Computed values

1. gas-phase reaction MoCp2 + Si(OOH)(OSiH3)3 → MoH(OOSi(OSiH3)3)Cp2, second reactant: a molecular model of a hydroperoxide; surface modeled: silica: ωB97M-V//ωB97X-D3(BJ) (remark: not checked against measurements) enthalpy of the singlet transition state relative to the separated reactants at 298 K 16.5 kJ/mol
2. gas-phase Al(CH3CH(CH3)O)(CH3)2 + CH3OH → Al(CH3O)(CH3)2 + CH3CH(CH3)OH: PBE0-D3(BJ)//ωB97X-D3(BJ) (remark: the same calculation in ωB97M-V missed its lab check on activation energies; the saddle lies below the separated products) enthalpy of the singlet transition state relative to the separated reactants at 298 K -69.8 kJ/mol
3. abstraction B(CH3)3(g) + Cl(g) → B(CH2)(CH3)2(g) + HCl(g): r2SCAN-D4//ωB97X-D3(BJ) (remark: the same calculation in ωB97M-V missed its lab check on activation energies; the saddle lies below the separated products; a lower saddle may exist) activation enthalpy ΔH‡ at 298 K for the doublet pathway from isolated reactants -50.4 kJ/mol
4. gas-phase silylation Cu(iPr-amd) + Si2Cl6 → Cu(SiCl3) + SiCl3N(C(CH3)(NCH(CH3)2))(CH(CH3)2), iPr-amd: N,N'-diisopropylacetamidinate: PW6B95-D3(BJ)//ωB97X-D3(BJ) (remark: not checked against measurements; the saddle lies below the separated products) enthalpy of the singlet transition state relative to the separated reactants at 298 K -135.3 kJ/mol
5. Rh(acac) + HBr → RhH(acac)Br (oxidative addition, gas phase), acac: acetylacetonate: ωB97M-V//ωB97X-D3(BJ) (remark: this method missed its lab check on activation energies; a ground state's spin is unsure) enthalpy of activation at 298 K (triplet pathway, from separated reactants) -35.1 kJ/mol
6. gas-phase ligand exchange between SiH3Br and AlH3 to form SiH4 and AlH2Br: PW6B95-D3(BJ)//ωB97X-D3(BJ) (remark: not checked against measurements) enthalpy of the singlet transition state relative to the separated reactants at 298 K -9.1 kJ/mol
7. abstraction SiH2I2(g) + GeH3(g) → SiH2I(g) + GeH3I(g): ωB97M-V//ωB97X-D3(BJ) (remark: this method missed its lab check on activation energies) activation enthalpy ΔH‡ at 298 K for the doublet pathway from isolated reactants 30.9 kJ/mol
8. gas-phase formation of Al(CH3)2(PH2) and H2 from AlH(CH3)2 and PH3 by protonolysis: PW6B95-D3(BJ)//ωB97X-D3(BJ) (remark: the same calculation in ωB97M-V missed its lab check on activation energies) enthalpy of the singlet transition state relative to the separated reactants at 298 K 52.9 kJ/mol